First-principles data

reaction Hf(MeCp)2(NH3)* → Hf(MeCp)2(NH2)* + H* on Hf/N-terminated HfN(100) by RPBE//rev-vdW-DF2 (remark: this method puts whole depositions too far uphill) -> reaction energy with each species adsorbed separately -2.19 eV